Compound; Space group; Case; Method; Remark; Result
monoclinic ZrO2; P21/c; interstitial W, with the pure elements as reservoirs; HSE; "a lower state may be missing; a hybrid suits this metal reservoir poorly; not checked against measurements"; formation energy with Fermi level at valence band top (charge -2) 16.46 eV
tetragonal Al₂SbAs; P4̄m2; Liᵢ center, ordered alloy, under the most favorable growth conditions for the defect, Δμ_Li = -0.85 eV relative to the elemental phase; r2SCAN+rVV10 with HSE06 band edges; "a lower state may be missing; not checked against measurements"; "formation energy with Fermi level at valence band top (charge +1) -0.44 eV; formation energy with Fermi level in mid gap 0.22 eV"